Computed values

According to r2SCAN, the (110) surface plane of La-Zn-Al compound LaZnAl$_{3}$ in I4mm, no. 107 has a surface formation energy of 1.15 J m-2.

According to r2SCAN, the (121) surface of Y3Pd2Zn9 in Immm has a surface formation energy of 1.36 J m-2.

At the r2SCAN level, the (021) surface plane of silver zinc gallium sulfide AgZnGaS$_{3}$ in C222$_{1}$, no. 20 shows a surface formation energy of 0.50 J m-2.

At the r2SCAN level, MAX-phase Hf$_{2}$GeC (20$\bar{2}$1) shows a surface formation energy of 1.98 J m-2.

According to r2SCAN, the (13-3) surface of monoclinic Li2SnO3 in C2/c has a surface formation energy of 0.95 J m-2.

At the r2SCAN level, the (130) surface plane of Sr-Ni-In compound SrNiIn$_{4}$ in Cmcm, no. 63 (NM calculation) shows a surface formation energy of 0.80 J m-2.

According to r2SCAN, the (100) surface plane of yttrium platinum germanide Y$_{3}$Pt$_{4}$Ge$_{6}$ in P2$_{1}$/m, no. 11 has a surface formation energy of 1.22 J m-2.

According to r2SCAN, the (111) surface of Cu6TaNbS8 in P-4m2 has a surface formation energy of 0.65 J m-2.

According to r2SCAN, the (001) surface of SrCu2S2 in I41/amd has a surface formation energy of 0.47 J m-2.

According to r2SCAN, the (10$\bar{1}$1) surface plane of Ca-Zn compound CaZn$_{5}$ in P6/mmm, no. 191 has a surface formation energy of 1.14 J m-2.

At the r2SCAN level, the (100) surface plane of manganese aluminum silicide Mn$_{6}$AlSi in P4/mmm, no. 123 shows a surface formation energy of 1.98 J m-2.

At the r2SCAN+rVV10 level, shandite-type In$_{2}$Rh$_{3}$S$_{2}$ (0001) shows a surface formation energy of 0.99 J m-2.

At the r2SCAN+rVV10 level, the (001) surface plane of lithium zinc indium sulfide LiZn$_{2}$InS$_{4}$ in I$\bar{4}$2m, no. 121 shows a surface formation energy of 0.86 J m-2.

At the r2SCAN level, C15 Mo$_{2}$Hf (100) shows a surface formation energy of 2.94 J m-2.

At the r2SCAN+rVV10 level, C40 TaSi$_{2}$ (21$\bar{3}$1) shows a surface formation energy of 2.55 J m-2.

At the r2SCAN+U level, MgFeO$_{4}$B (210) in Pnma, no. 62 shows a surface formation energy of 0.87 J m-2.